With ωB97M-V//ωB97X-D3(BJ), we obtain for the gas-phase dissociation SiH3CH2SiH2Me⁺ → SiH3CHSiH2CH3⁺ (rearranged) + H (parent molecule: 1,3-disilabutane) (remark: not checked against measurements) a fragmentation energy at 0 K of 0.47 eV.
With r²SCAN, we obtain for a Zn atom (bonded to 4 O; 2.40 Å from the defect) at interstitial H (charge -1; as a hydroxyl; nearest metals Zn at 2.3 Å, Zn at 2.4 Å, In at 2.5 Å, Zn at 2.8 Å and Zn at 3.1 Å) in amorphous In-Ga-Zn-O (In:Ga:Zn = 1:1:2) (remark: such values missed their lab check; a learned potential made the glass; metals trap two of the electrons, and in HSE06 such forms are almost never as stable as charge +1) a ⁶⁷Zn NQCC (C_Q) of -16.4 MHz and an EFG asymmetry parameter η of 0.69.
With ωB97M-V without VV10//ωB97X-D3(BJ), we obtain for gaseous CH2BrI (name: bromoiodomethane) a permanent dipole moment of 1.29 D.
With GGA-PBEsol, we obtain for the [0001] step on the (10-10) surface of Ru (space group P6_3/mmc, hexagonal) (vicinal surface: (4-1-30), unreconstructed, step height: one layer, terrace width: 9.4 Å, terrace termination: short d_12, edge termination: lowest PBEsol energy, min. CN: 7 (Ru), site average: Ru atoms with CN 10, r_cut = 3.15 Å) a displacement Δz from the ideal bulk site along the outward normal of the vicinal surface of -0.01 Å, an average change from bulk in the lengths of bonds to neighboring atoms of -0.7 % and a centroid of the occupied d-projected DOS with respect to E_F of -3.06 eV.
Calculations on the Ar + Tc system (two neutral atoms in free space) (lowest state found, referenced to the free atoms) with scalar-relativistic Hartree-Fock (remark: not checked against measurements) yield an interatomic potential at 0.6 Å of 816.6 eV, an interatomic potential at 0.7 Å of 501.0 eV, an interatomic potential at 0.8 Å of 312.9 eV, an interatomic potential at 0.9 Å of 194.4 eV, an interatomic potential at 1 Å of 124.7 eV and an interatomic potential at 1.1 Å of 82.80 eV.
Calculations on a single Au adatom on Si(100)-(2×1), with one Cl on each dimer atom with HSE06//r2SCAN+rVV10 (remark: the same calculation in r2SCAN+rVV10 missed its lab check on barriers; it lies within the top layers, so is no ordinary adatom; may depend on the cell and k-mesh) yield an activation energy for adatom hopping in the second easiest direction of 0.868 eV.
Calculations on the aqueous cleavage of the Ge-H bond of GeH(GeH3)2-H (a cluster model of germanium) by NH3 (3 further explicit waters, etchant at 1 mol/L, direct path with no adduct) with LC-ωPBE-D3(BJ)/SMD//B3LYP-D4 (remark: this method missed its lab check) yield a ΔG of the reactant complex vs. separated reactants (25 °C) of 25.2 kJ/mol, a Gibbs free energy of the intermediate (bond cleaved, new group on the central atom) relative to the separated reactants at 25 °C of 164.6 kJ/mol, a Gibbs free energy change from the isolated reactants to the second transition state (involving 2 H transfers) at 25 °C of 172.6 kJ/mol and a Gibbs energy ΔG of the post-reactive complex relative to the reactants at infinite separation (25 °C) of 50.4 kJ/mol.
Calculations on cyclo[C(CH2CH3)CH2CH2CH2CH2CH2]* → cyclo[C(CH2CH3)CH2CH2CH2CH2CH]* + H* on Mo(321) with harmonic transition-state theory on r2SCAN+rVV10//rev-vdW-DF2 (remark: the same calculation in rev-vdW-DF2 missed its lab check on barriers) yield a log10 of the forward rate constant in s⁻¹ at 200 °C of 11.9, a log10 of the forward rate constant in s⁻¹ at 300 °C of 12.1, a log10 of the forward rate constant in s⁻¹ at 400 °C of 12.3 and a log10(k_rev/s⁻¹) at 300 °C, per site at unit coverages of 4.2.